Formula; Space group; Case; Functional; MLIP ordering energy (MLIP-relaxed cells, no DFT relaxation) [meV atom⁻¹]
LuScOsPt; F-43m; pair: Os Pt; a learned potential, in random cells that it relaxed and DFT didn't; -8